Simulation summary

| compound | symmetry | theory | result |
|---|---|---|---|
| rhombohedral Cs4KCuSb2 | #166 | r2SCAN+rVV10 | electron band mass 0.25 mₑ |
| hexagonal Ba4Sm4Zn3PtO15 | #186 | DFT-r2SCAN | EFG Vzz (Zn) 9.94 ×10²¹ V/m²; ηQ(Zn) 0.04; Zn NQCC (absolute value) 29.3 MHz; highest-frequency Zn NQR line 8.79 MHz |
| hexagonal BaSr2Zn6 | #191 | DFT-r2SCAN | mean Bader effective charge QB of Ba 1.16 e; mean Bader effective charge QB of Sr 1.36 e; mean Bader effective charge QB of Zn -0.64 e |
| monoclinic Sr3Sn2As4 | #14 | r2SCAN+rVV10 shifted to the HSE06 gap | theoretical absorption onset relative to the band gap 0.45 eV; threshold energy for direct absorption of 10 per micrometer 1.95 eV; direct-transition absorption coefficient α(589 nm) 18 per μm; ideal solar cell efficiency for a 0.5 μm thick absorber with direct absorption only 21.0 % |
| TlPdPaS3 | Cmcm | r2SCAN+rVV10 shifted to the HSE06 gap | refractive index at 589 nm for light polarized along a 3.42; RI at 589 nm (along b) 3.26; real part of the refractive index for E ∥ c at 589 nm 4.13 |
| hexagonal LaCu2Zn | #194 | DFT-r2SCAN | formation energy from the elements -0.2 eV per atom |
| rhombohedral Sc4IrZnGa2 | #166 | DFT-r2SCAN | formation energy from the elements -0.7 eV per atom |
| rhombohedral Ba2TeSe | #166 | r2SCAN+rVV10 | hydrostatic pressure coefficient of the energy gap -53.7 meV/GPa; theoretical hydrostatic deformation potential of the gap (dE_g/dlnV) 1.94 eV; theoretical derivative of the smallest direct gap with respect to ln V 2.03 eV; bulk modulus B 36.1 GPa |